{"formula": "In6AlAs4Sb3", "sg": "Cm, No. 8", "case": "Mg on the In site (site 3 of 6), 1 out of 18", "xc": "DFT (r2SCAN)", "lattice parameter a [Å]": 7.620, "b [Å]": 4.398, "c-axis length [Å]": 25.47, "average nearest-neighbor distance at the 4-coordinate dopant site [Å]": 2.629, "per-atom volume change ΔV/V0 [%]": -0.621}
{"formula": "Pb3SnS2Se2", "sg": "P4/mmm, No. 123", "xc": "DFT (r2SCAN)", "lattice parameter a [Å]": 4.263, "c-axis length [Å]": 12.13, "ρ_calc [g/cm3]": 7.253, "nearest-neighbor distance averaged over all atoms [Å]": 2.999, "minimum distance between any two atoms [Å]": 2.972}
{"formula": "indium aluminum phosphide (InAl4P5)", "sg": "Cm, No. 8", "case": "Si on the In site, 1 out of 5", "xc": "DFT (r2SCAN)", "lattice parameter a [Å]": 12.97, "b [Å]": 3.909, "c-axis length [Å]": 9.583, "average nearest-neighbor distance at the 4-coordinate dopant site [Å]": 2.292, "per-atom volume change ΔV/V0 [%]": -1.548}
{"formula": "TiSn2PtSe8", "sg": "P1", "xc": "rVV10", "lattice parameter a [Å]": 3.836, "b [Å]": 6.736, "c-axis length [Å]": 12.08}
{"formula": "Ga4AlAsSb4", "sg": "R3m, No. 160", "xc": "DFT (r2SCAN)", "lattice parameter a [Å]": 4.283, "c-axis length [Å]": 52.43}
{"formula": "SnPt23Al8", "sg": "P4/mmm", "xc": "DFT (r2SCAN)", "lattice parameter a [Å]": 7.839, "c-axis length [Å]": 7.751}
{"formula": "ZrTiGe2O8", "sg": "Cmm2", "xc": "DFT-PBEsol", "lattice parameter a [Å]": 6.399, "b [Å]": 6.502, "c-axis length [Å]": 6.042}
{"formula": "AcCuTeO6", "sg": "P312, No. 149", "xc": "DFT (r2SCAN)", "lattice parameter a [Å]": 5.171, "c-axis length [Å]": 5.408, "ρ_calc [g/cm3]": 6.818, "nearest-neighbor distance averaged over all atoms [Å]": 2.001, "minimum distance between any two atoms [Å]": 1.927}
{"formula": "YScO3", "sg": "Pnma", "case": "Sb substituting for Sc, 1 in 8", "xc": "hybrid DFT (HSE06)", "lattice parameter a [Å]": 5.726, "b [Å]": 8.017, "c-axis length [Å]": 5.437, "average nearest-neighbor distance at the 6-coordinate dopant site [Å]": 2.241, "per-atom volume change ΔV/V0 [%]": 2.326}
{"formula": "A7 Sb", "xc": "DFT (r2SCAN)", "lattice parameter a [Å]": 4.341, "c-axis length [Å]": 11.59, "lab value": "a = 4.309, c = 11.273 Å (298 K)"}
{"formula": "high-pressure clinoenstatite (MgSiO3)", "case": "Pb on the Si site, 12.5% Pb doping", "xc": "hybrid DFT (HSE06)", "lattice parameter a [Å]": 9.596, "b [Å]": 8.947, "c-axis length [Å]": 5.101, "average nearest-neighbor distance at the 4-coordinate dopant site [Å]": 2.026, "per-atom volume change ΔV/V0 [%]": 4.518}
{"formula": "ZrGeO4", "sg": "I41/a, No. 88", "case": "Pt on the Zr site, 1 out of 4", "xc": "hybrid DFT (HSE06)", "lattice parameter a [Å]": 4.833, "c-axis length [Å]": 10.74, "average nearest-neighbor distance at the 8-coordinate dopant site [Å]": 2.253, "per-atom volume change ΔV/V0 [%]": 0.544}
{"formula": "calcium yttrium zirconium oxide (CaY2ZrO6)", "sg": "R3, No. 146", "xc": "DFT (r2SCAN)", "lattice parameter a [Å]": 5.708, "c-axis length [Å]": 14.95}
{"formula": "NaCaClBr2", "sg": "Cmcm, No. 63", "xc": "hybrid DFT (HSE06)", "lattice parameter a [Å]": 4.175, "b [Å]": 13.56, "c-axis length [Å]": 10.06}
{"formula": "SrScPt2In", "sg": "I-4m2", "case": "W substituting for Sc, 1 in 5", "xc": "DFT (r2SCAN)", "lattice parameter a [Å]": 4.352, "c-axis length [Å]": 11.91, "average nearest-neighbor distance at the 8-coordinate dopant site [Å]": 2.831, "per-atom volume change ΔV/V0 [%]": -1.393}
{"formula": "sodium lithium thallium chloride (Na2LiTlCl6)", "sg": "R3, No. 146", "case": "Pb on the Na site (site 1 of 2), 1 out of 6", "xc": "hybrid DFT (HSE06)", "lattice parameter a [Å]": 6.885, "c-axis length [Å]": 20.07, "average nearest-neighbor distance at the 6-coordinate dopant site [Å]": 2.900, "per-atom volume change ΔV/V0 [%]": 4.003}